Computed values

Sc$_{5}$Ge$_{0.75}$Ga$_{2.25}$ (P6$_{3}$/mcm), random-alloy phase
functional: DFT-r2SCAN
mixing energy: -9.6 meV/atom
enthalpic interaction parameter: -0.136 eV per shared site
calculated density: 4.37 g/cm³
V/V$_{Vegard}$ − 1: -0.3 %

CdSn$_{0.65}$Ge$_{0.35}$As$_{2}$ (I-42d), random-alloy phase
functional: r²SCAN+rVV10
mixing energy: 5.1 meV/atom
enthalpic interaction parameter: 0.089 eV per shared site
calculated density: 5.63 g/cm³
V/V$_{Vegard}$ − 1: 0.0 %

In0.489Al0.511As (F-43m), random alloy
functional: r²SCAN+rVV10
mixing energy: 10.8 meV/atom
enthalpic interaction parameter: 0.087 eV per shared site
calculated density: 4.78 g/cm³
V/V$_{Vegard}$ − 1: -0.4 %

V$_{0.5}$Sn$_{0.5}$O$_{2}$ (Pmma), random-alloy phase
functional: r²SCAN+U
mixing energy: 32.6 meV/atom
enthalpic interaction parameter: 0.391 eV per shared site
net magnetic spin moment μ$_{spin}$: 0.17 μ_B/atom
calculated density: 5.89 g/cm³
V/V$_{Vegard}$ − 1: 0.5 %

Cr0.5Ti0.5B2 (P6/mmm), random alloy
functional: DFT-r2SCAN
mixing energy: 27.4 meV/atom
enthalpic interaction parameter: 0.329 eV per shared site
calculated density: 4.85 g/cm³
V/V$_{Vegard}$ − 1: 0.0 %

Cd$_{0.25}$Zn$_{0.75}$Se (P6$_{3}$mc), random-alloy phase
functional: r²SCAN+rVV10
mixing energy: 10.0 meV/atom
enthalpic interaction parameter: 0.106 eV per shared site
calculated density: 5.44 g/cm³
V/V$_{Vegard}$ − 1: -0.2 %

Lu$_{2}$Ti$_{1.8}$Sn$_{0.2}$O$_{7}$ (Fd-3m), random-alloy phase
functional: DFT-r2SCAN
remark: The cell didn't keep the structure that is given, since the atoms of one kind of site moved 0.20 Å together, so its values are those of a distorted form
mixing energy: 0.9 meV/atom
enthalpic interaction parameter: 0.053 eV per shared site
calculated density: 7.48 g/cm³
V/V$_{Vegard}$ − 1: 0.7 %

MnAl$_{0.5}$Ga$_{0.5}$ (P4/mmm), random-alloy phase
functional: DFT-r2SCAN
mixing energy: -1.7 meV/atom
enthalpic interaction parameter: -0.014 eV per shared site
net magnetic spin moment μ$_{spin}$: 0.00 μ_B/atom
calculated density: 6.13 g/cm³
V/V$_{Vegard}$ − 1: 0.0 %

Ni$_{0.5}$Ru$_{0.5}$Al (Pm-3m), random-alloy phase
functional: DFT-r2SCAN
mixing energy: -47.9 meV/atom
enthalpic interaction parameter: -0.383 eV per shared site
calculated density: 7.08 g/cm³
V/V$_{Vegard}$ − 1: 0.4 %

Zn$_{0.25}$Mg$_{0.75}$GeP$_{2}$ (I-42d), random-alloy phase
functional: DFT-r2SCAN
mixing energy: 8.7 meV/atom
enthalpic interaction parameter: 0.185 eV per shared site
calculated density: 3.26 g/cm³
V/V$_{Vegard}$ − 1: 0.0 %

LuNi0.75Mn0.25O3 (Pnma), random alloy
functional: r²SCAN+U
mixing energy: -35.1 meV/atom
enthalpic interaction parameter: -0.937 eV per shared site
net magnetic spin moment μ$_{spin}$: 0.35 μ_B/atom
calculated density: 8.95 g/cm³
V/V$_{Vegard}$ − 1: -0.4 %

Ni$_{0.75}$Fe$_{2.25}$P (I-4), random-alloy phase
functional: DFT-r2SCAN
mixing energy: 12.9 meV/atom
enthalpic interaction parameter: 0.092 eV per shared site
net magnetic spin moment μ$_{spin}$: 1.37 μ_B/atom
calculated density: 7.39 g/cm³
V/V$_{Vegard}$ − 1: 0.7 %